Computed values

F-doped amorphous Ga-Zn-O (one F_O, Ga:Zn = 1:2), at an O site originally bonded to Ga at 1.89 Å, Zn at 1.96 Å, Zn at 2.01 Å, Zn at 2.02 Å, Fermi level at the conduction band minimum, against ½F2 and ½O2 by HSE06 (relaxed in HSE06) (remark: a learned potential made the glass; not checked against measurements; one site in one model; the ion has left its site, so it's more like an interstitial near a neutral vacancy) => E^f (q = -1) 0.27 eV
F on O's site in amorphous In-Ga-Zn oxide (In:Ga:Zn = 4:1:1), at an O site originally bonded to In at 2.12 Å, In at 2.15 Å, In at 2.17 Å, In at 2.20 Å, Fermi level at the conduction band minimum, against ½F2 and ½O2 by r2SCAN (remark: a learned potential made the glass; not checked against measurements; one site in one model) => E^f (q = +1) -1.34 eV
Ru(0001) with adsorbed CH3C(C)C(C)CHCHCC by r²SCAN+rVV10//rev-vdW-DF2 (remark: the same calculation in rev-vdW-DF2 missed its lab check) => energy of formation from CH4(g) and H2(g) 9.80 eV
atomic Al adsorbed on Al/Ni-terminated NiAl(110) precovered with 12.8 Al per nm², 0.94 nm² cell by RPBE//rev-vdW-DF2 (remark: the same calculation in rev-vdW-DF2 missed its lab check on clean surfaces) => E_form relative to bulk Al 0.15 eV, ΔE_ads relative to the clean surface (positive = weaker adsorption) -0.19 eV
an O vacancy holding two H in amorphous In-Zn oxide (In:Zn = 1:1), mean over sites, Fermi level at the conduction band minimum, against ½O2 and ½H2 by DD-PBE0 (remark: a learned potential made the glass; not checked against measurements) => E^f (q = +2) 2.33 eV, E^f (q = 0) 3.91 eV
HCOO on Br-precovered Mo(110) (5.3 Br/nm²), 1.12 nm² cell by r²SCAN+rVV10//rev-vdW-DF2 (remark: the same calculation in rev-vdW-DF2 missed its lab check on clean surfaces; the layer rearranges into a higher form than its reference, and a lower one may exist) => ΔE_f (vs. H2O(g), CH4(g), H2(g)) 0.54 eV, ΔE_ads relative to the clean surface (positive = weaker adsorption) 0.65 eV
N-doped amorphous In-Ga-O (one N_O, In:Ga = 2:1), at an O site originally bonded to In at 2.14 Å, In at 2.16 Å, In at 2.20 Å, In at 2.38 Å, Fermi level at the conduction band minimum, against ½N2 and ½O2 by DD-PBE0 (remark: a learned potential made the glass; not checked against measurements, and a related check on crystals missed; a single hole may be bound too weakly; one site in one model) => E^f (q = 0) 4.72 eV
Ni(CH2CHCH2) on the Ni/Si-terminated NiSi(010) surface (b < a < c setting) by RPBE//rev-vdW-DF2 (remark: the same calculation in rev-vdW-DF2 missed its lab check) => formation energy with Ni(s), CH4(g) and H2(g) as reference states 2.19 eV
Nb(CH3)Cl on Si-terminated NbSi2(10-12) by rev-vdW-DF2 (remark: this method missed its lab check) => ΔE_form (ref. Nb(s), CH4(g), HCl(g), H2(g)) -1.44 eV
interstitial molecular N2 in amorphous In-Ga-Zn-O with In:Ga:Zn of 5:1:3, at a site beside a void where it rests at charge 0 as an N2 molecule, with N bonded to no metal, and N bonded to no metal, Fermi level at the conduction band minimum, against N2 gas by DD-PBE0 (remark: a learned potential made the glass; not checked against measurements; without dispersion; one site in one model) => E^f (q = 0) 0.88 eV
a-In2O3 with interstitial F, at a site where it rests at charge -1 as a fluoride ion, with F bonded to In at 2.15 Å, In at 2.19 Å, Fermi level at the conduction band minimum, against ½F2 by HSE06 (remark: a learned potential made the glass; not checked against measurements; one site in one model) => E^f (q = -1) -2.53 eV
Si/Ti-terminated Ti5Si3(0001) with adsorbed CNH2 by rev-vdW-DF2 (remark: this method missed its lab check; the program warned about an electronic state) => ΔE_f (vs. CH4(g), NH3(g), H2(g)) 0.22 eV
atomic N adsorbed on Rh(111) precovered with 13.9 F per nm², 1.01 nm² cell by rev-vdW-DF2 (remark: this method missed its lab check on clean surfaces) => energy of formation from NH3(g) and H2(g) 2.10 eV, ΔE_ads relative to the clean surface (positive = weaker adsorption) 1.74 eV
N/Ti-terminated TiN(100) with adsorbed CH3CCH3 by r²SCAN+rVV10//rev-vdW-DF2 (remark: the same calculation in rev-vdW-DF2 missed its lab check) => energy of formation from CH4(g) and H2(g) 3.16 eV
SiBr2CH3* on TiSi2(131) (C54 phase, Si/Ti termination, cell with a < b < c) by r²SCAN+rVV10//rev-vdW-DF2 (remark: the same calculation in rev-vdW-DF2 missed its lab check; some starts fell apart, so it may be short-lived) => formation energy relative to CH4(g), SiH4(g), HBr(g) and H2(g) -3.68 eV
a-InGaZnO4 with interstitial O, at a site where it rests at charge 0 as a peroxide ion, with O bonded to In at 2.15 Å, Ga at 2.20 Å, In at 2.30 Å, and O bonded to Ga at 1.95 Å, Zn at 2.13 Å, Fermi level at the conduction band minimum, against ½O2 by HSE06 (remark: a learned potential made the glass; not checked against measurements, and a related check on crystals missed; one site in one model; includes a lasting rearrangement of the glass) => E^f (q = -2) -0.52 eV
CF2C(O)CC(O)O adsorbed on Cu(111) by r²SCAN+rVV10//rev-vdW-DF2 (remark: the same calculation in rev-vdW-DF2 missed its lab check) => formation energy relative to H2O(g), CH4(g), HF(g) and H2(g) 9.54 eV
an O vacancy near the interface of Si4O5N2 on Si(001), 4.8 Å into the amorphous Si4O5N2 from interface 2, at a site bonded to 2 Si, Fermi level at the VBM of Si, against O2 molecules by r2SCAN (remark: one site in one model; not checked against measurements) => defect formation energy E_f for q = 0 5.75 eV
N on O's site in amorphous In-Ga-Zn oxide (In:Ga:Zn = 1:4:1), at an O site originally bonded to Ga at 1.88 Å, Ga at 1.89 Å, Ga at 2.00 Å, Fermi level at the conduction band minimum, against ½N2 and ½O2 by DD-PBE0 (remark: a learned potential made the glass; not checked against measurements, and a related check on crystals missed; one site in one model; may include the glass's own relaxation) => E^f (q = -1) 2.94 eV
CH3CO adsorbed on Co/Si-terminated CoSi2(110) by r²SCAN+rVV10//rev-vdW-DF2 (remark: the same calculation in rev-vdW-DF2 missed its lab check) => ΔE_f (vs. CH4(g), H2O(g), H2(g)) 1.60 eV
SiF2CH3 adsorbed on Si-terminated Mo3Si(110) by optB88-vdW//rev-vdW-DF2 (remark: the same calculation in rev-vdW-DF2 missed its lab check) => formation energy relative to CH4(g), SiH4(g), HF(g) and H2(g) -3.18 eV
silicon vacancy (V_Si) in the vicinity of the Si(001)-HfO2 interface, 8.5 Å into the Si from interface 1, the upper (001) face of Si against HfO2, at a site bonded to 4 Si, Fermi level at the VBM of Si, against Si by HSE06 (remark: one site in one model; not checked against measurements) => defect formation energy E_f for q = +2 4.16 eV, defect formation energy E_f for q = +1 3.95 eV, defect formation energy E_f for q = 0 4.21 eV, defect formation energy E_f for q = -2 5.86 eV
chain-C6 adsorbed on Al/Co-terminated CoAl(110), chain-C6: a chain of bare carbon atoms by RPBE//rev-vdW-DF2 (remark: the same calculation in rev-vdW-DF2 missed its lab check) => energy of formation from CH4(g) and H2(g) 11.52 eV
PH/RhSi(011) (MnP-type, Si-terminated, axes b < a < c) by RPBE//rev-vdW-DF2 (remark: the same calculation in rev-vdW-DF2 missed its lab check) => energy of formation from PH3(g) and H2(g) -0.57 eV